DFT results

* clean 2×1 reconstruction of Si(001), using a four-dimer slab cell, neutral Sn atom on Si's site, 1.18 nm² slab cell: r2SCAN+rVV10 average bond length between a Sn atom in the sixth atomic layer and its host neighbors 2.53 Å, mean length of the Sn atom's bonds to the host (in the ninth atomic layer) 2.53 Å
* the reaction O2* → 2 O* on Ir(111) precovered with 2.9 PF3 per nm², 1.03 nm² cell: harmonic transition-state theory on r2SCAN+rVV10//rev-vdW-DF2 (remark: the same calculation in rev-vdW-DF2 missed its lab check on clean surfaces' barriers; any barrier to entering the layer is left out) log10 of the reactive sticking probability at 300 °C, assuming no blocking by the layer 0.0
* bare TiN(100) slab, reaction [C2H3O2]* + Ru(dmbd)(CO)3 → [C2H3O2]Ru(dmbd)(CO)2* + CO (Ru(dmbd)(CO)3 = tricarbonyl(2,3-dimethylbutadiene)ruthenium) at a full inhibitor layer of acetic acid (bound by AcOH → C2H3O2* + ½ H2; 5.6 per nm²), less one molecule per cell,, in-plane cell area 1.78 nm², pressure of the gas 10 Pa: transition-state theory on rev-vdW-DF2//r2SCAN+rVV10 (remark: not checked against measurements; a spectator ligand has slipped on or left its metal; an upper limit; assumes that the by-product leaves freely; its electronic state is in doubt; no saddle was found; the final products' energy is unknown; the products lie above the transition state; with estimated vibrations) log10 of the net rate per site in s⁻¹ at 150 °C, for this reaction in the absence of competing ones -26.3, log10 of the net rate per site in s⁻¹ at 250 °C, for this reaction in the absence of competing ones -21.8, log10 of the net rate per site in s⁻¹ at 350 °C, for this reaction in the absence of competing ones -18.8
* bcc Mo(100) under a thin melt-quenched SiC layer, layer of 44 atoms per nm², mean of 2 samples, 159 Å² surface cell: r2SCAN + Boltzmann transport (remark: this method missed its lab check; a learned potential made the layer; the bare face reconstructs in this cell) 1 - p (0 for a specular surface) 0.592, slope of film resistivity versus inverse thickness per surface, thick-film limit 7.57 μΩ cm nm
* CH2ClBr⁻(g, loosely bound complex) → CH2Cl(g) + Br⁻(g): ωB97M-V//ωB97X-D3(BJ) (remark: not checked against measurements) dissociation energy (T = 0 K) 0.32 eV
* a-HfO2 slab with 6.7 surface OH per nm², (cyclopentadienyl)tris(dimethylamido)hafnium adsorbed on a full inhibitor layer of 3-hexyne (bound by hexyne + H* → C6H11*; 2.5 per nm²), in-plane cell area 1.19 nm², pressure of the gas 10 Pa: transition-state theory on ωB97M-V//r2SCAN+rVV10 (remark: not checked against measurements; one patch of a glass that a learned potential made; with estimated vibrations) log10(θ) at adsorption-desorption equilibrium for the intact molecule, 250 °C, reactions ignored -7.6
* CHCHC(O)CHC* → CCHC(O)CHC* + H* on Ru(0001): optB88-vdW//rev-vdW-DF2 (remark: the same calculation in rev-vdW-DF2 missed its lab check) activation energy from the adsorbed reactant 0.30 eV
* isolated neutral Nb–Pd atom pair, lowest electronic state found, interaction energy divided by the bare nuclear Coulomb repulsion: scalar-relativistic r2SCAN (remark: not checked against measurements) V(r)/[Z₁Z₂e²/(4πε₀r)] at a separation of 1.3 Å 0.00208, V(r)/[Z₁Z₂e²/(4πε₀r)] at a separation of 1.4 Å 0.00132, V(r)/[Z₁Z₂e²/(4πε₀r)] at a separation of 1.5 Å 0.000802, V(r)/[Z₁Z₂e²/(4πε₀r)] at a separation of 1.6 Å 0.000448, V(r)/[Z₁Z₂e²/(4πε₀r)] at a separation of 1.8 Å 4.53e-05, V(r)/[Z₁Z₂e²/(4πε₀r)] at a separation of 2 Å -0.000138
* beta-Si3N4, B_Si-H_i complex, overall spin moment 0 μB when the defect charge is 0, 1 μB when it is -1, metastable arrangement when it is 0: HISS (remark: a lower electronic state was found; one charge is never the lowest (negative U); such values missed their lab check) vertical photoionisation energy for electron release from charge state -1 6.55 eV, E_em for hole capture at q = -1 (vertical, if radiative) 0.08 eV
* reaction [Ta(HPO4)(OH)3(H2O)2] + H3PO4 ⇌ [Ta(H2PO4)2(OH)3(H2O)] + H2O in aqueous solution, ligand, in any protonation state: phosphate: PBE0-D3(BJ)/SMD//B3LYP-D4 with no outer waters (remark: not checked against measurements, and ωB97M-V/SMD's mean absolute error on binding constants is 8.1 log units) decadic logarithm of K_eq at 25 °C 9.1
* gaseous bis(hexafluoroacetylacetonato)palladium (Pd(hfac)2), Pd atom (bonded to 4 O), free molecule: r2SCAN ΔSCF on r2SCAN+rVV10 geometries (remark: its lab check passed, but lacked some of these elements; its calibration, in a metal, may not carry over; functionals disagree widely; less sure for a transition metal in a compound) Pd 3d5/2 binding energy (referenced to the vacuum level, calibrated to one measured line) 345.05 eV
* a-InGaZnO4 at a low density of 4.75 g/cm³, In atom (bonded to 5 O at 2.02 to 2.40 Å), pristine structure from quench run 7: r²SCAN (remark: such values missed their lab check, which had only other elements; a learned potential made the glass) ¹¹⁵In C_Q 217 MHz, electric field gradient asymmetry parameter 0.53
* an adlayer of CO on N-terminated ε-TaN(10-11), 1.12 nm² cell: rev-vdW-DF2 work function at an adsorbate density of 14.3 nm⁻² 6.38 eV, mean net charge per adsorbate from Bader analysis, coverage 14.3 per nm² -0.17 e
* GaAs (F-43m), Cu_Ga at the Ga core of the 90° Shockley partial dislocation, Burgers vector 1/6⟨112⟩, line along ⟨110⟩, glide plane (111), core structure: glide set, with the double-period reconstruction, one defect per 16.0 Å of line: HSE06 on r2SCAN geometries (remark: the same calculation in r2SCAN missed its lab check in Si) E_b to the dislocation (E_b > 0 attractive), E_F − E_VBM = 0.45 eV 1.52 eV, E_b to the dislocation (E_b > 0 attractive), E_F − E_VBM = 1.19 eV -0.16 eV
* the gas-phase dissociation Y(MeCp)3⁻ → Y(MeCp)2 + MeCp⁻: ωB97M-V//ωB97X-D3(BJ) (remark: not checked against measurements; more diffuse functions might bind the anion more) dissociation energy (T = 0 K) 2.69 eV
* GaAs (F-43m) with Ge on 3.12% of the Ga sites (6.9×10²⁰ cm⁻³), periodic array of neutral dopants, at the undoped r2SCAN lattice, no spin-orbit coupling: HSE06 on r2SCAN geometries (remark: not checked against measurements) E_V(doped) − E_V(undoped) with the host cores aligned -0.039 eV, Bloch character retained by the valence band edge 100 %, Ge-projected weight of the valence-band edge 0.6 %, doping-induced conduction band edge shift (aligned at the host cores) -0.266 eV, unfolded weight at the conduction band edge E_c 60 %, percentage contribution of germanium to the conduction band minimum (CBM) 12 %